First-principles data

With HSE06 (partly with r2SCAN force constants) + T-matrix and Boltzmann transport, we obtain for interstitial Cl in zinc-blende BP (F-43m) (charge +1, no free-carrier scattering, 1e20 defects/cm³) (remark: the same calculation in r2SCAN missed its lab check on dopants that give free carriers; from a small supercell, whose images affect the defect strongly) a 200 K lattice thermal conductivity of 326 W/mK, a 400 K lattice thermal conductivity of 160 W/mK and a 600 K lattice thermal conductivity of 115 W/mK.